Simulation summary

RbCu₃Br₂Cl₂ (space group C2) / r2SCAN+rVV10 / mean refractive index change per unit pressure 57.30 10⁻³ per GPa / maximum acousto-optical figure of merit n⁶p²/(ρv³) for longitudinal sound waves 94.9 10⁻¹⁵ s³/kg / max. Brillouin FOM (n⁷p²/ρv) 1052.7 10⁻⁹ m² s/kg
RbBaInI₄ (space group I2₁2₁2₁) / r2SCAN+rVV10 / mean refractive index change per unit pressure 52.54 10⁻³ per GPa / maximum stress-optic constant C 30.8 per TPa / maximum acousto-optical figure of merit n⁶p²/(ρv³) for longitudinal sound waves 98.78 10⁻¹⁵ s³/kg / max. Brillouin FOM (n⁷p²/ρv) 1061.9 10⁻⁹ m² s/kg
stibiotantalite (TaSbO₄) / r2SCAN+rVV10 / mean refractive index change per unit pressure 9.25 10⁻³ per GPa / maximum stress-optic constant C 10.33 per TPa / maximum acousto-optical figure of merit n⁶p²/(ρv³) for longitudinal sound waves 16.1 10⁻¹⁵ s³/kg / max. Brillouin FOM (n⁷p²/ρv) 684.5 10⁻⁹ m² s/kg
RbMo2SbO8 (space group Pcca) / r2SCAN+rVV10 / mean refractive index change per unit pressure 52.92 10⁻³ per GPa / maximum stress-optic constant C 70.88 per TPa / maximum acousto-optical figure of merit n⁶p²/(ρv³) for longitudinal sound waves 291.9 10⁻¹⁵ s³/kg / max. Brillouin FOM (n⁷p²/ρv) 3436.6 10⁻⁹ m² s/kg
RbLiSe (space group P4/nmm) / r2SCAN+rVV10 / mean refractive index change per unit pressure 10.29 10⁻³ per GPa / maximum stress-optic constant C 15.8 per TPa / maximum acousto-optical figure of merit n⁶p²/(ρv³) for longitudinal sound waves 6.68 10⁻¹⁵ s³/kg / max. Brillouin FOM (n⁷p²/ρv) 176 10⁻⁹ m² s/kg
Hg₃S₂I₂ (space group Imma) / r2SCAN+rVV10 / mean refractive index change per unit pressure 44.58 10⁻³ per GPa / maximum stress-optic constant C 146.24 per TPa / maximum acousto-optical figure of merit n⁶p²/(ρv³) for longitudinal sound waves 157.4 10⁻¹⁵ s³/kg / max. Brillouin FOM (n⁷p²/ρv) 1414.4 10⁻⁹ m² s/kg
RbIF₂ (space group C2/m) / r2SCAN+rVV10 / mean refractive index change per unit pressure 51.49 10⁻³ per GPa / maximum acousto-optical figure of merit n⁶p²/(ρv³) for longitudinal sound waves 88.8 10⁻¹⁵ s³/kg / max. Brillouin FOM (n⁷p²/ρv) 492.2 10⁻⁹ m² s/kg
alpha-sodium antimony disulfide / r2SCAN+rVV10 / mean refractive index change per unit pressure 98.55 10⁻³ per GPa / maximum stress-optic constant C 118.8 per TPa / maximum acousto-optical figure of merit n⁶p²/(ρv³) for longitudinal sound waves 635.88 10⁻¹⁵ s³/kg / max. Brillouin FOM (n⁷p²/ρv) 20481.2 10⁻⁹ m² s/kg
NaSrP (space group P-62m) / r2SCAN+rVV10 / mean refractive index change per unit pressure -3.35 10⁻³ per GPa / maximum stress-optic constant C 9.62 per TPa / maximum acousto-optical figure of merit n⁶p²/(ρv³) for longitudinal sound waves 2.27 10⁻¹⁵ s³/kg / max. Brillouin FOM (n⁷p²/ρv) 16.0 10⁻⁹ m² s/kg
LiInGeS₄ (space group I4̄) / r2SCAN+rVV10 / mean refractive index change per unit pressure 22.36 10⁻³ per GPa / maximum stress-optic constant C 62.7 per TPa / maximum acousto-optical figure of merit n⁶p²/(ρv³) for longitudinal sound waves 22.01 10⁻¹⁵ s³/kg / max. Brillouin FOM (n⁷p²/ρv) 641 10⁻⁹ m² s/kg
InAsF6 (space group R-3) / r2SCAN+rVV10 / mean refractive index change per unit pressure 27.31 10⁻³ per GPa / maximum stress-optic constant C 16.1 per TPa / maximum acousto-optical figure of merit n⁶p²/(ρv³) for longitudinal sound waves 31.62 10⁻¹⁵ s³/kg / max. Brillouin FOM (n⁷p²/ρv) 321 10⁻⁹ m² s/kg
BaAl2TeI6 (space group P1) / r2SCAN+rVV10 / mean refractive index change per unit pressure 91.61 10⁻³ per GPa / maximum stress-optic constant C 40.15 per TPa / maximum acousto-optical figure of merit n⁶p²/(ρv³) for longitudinal sound waves 210.9 10⁻¹⁵ s³/kg / max. Brillouin FOM (n⁷p²/ρv) 1106.9 10⁻⁹ m² s/kg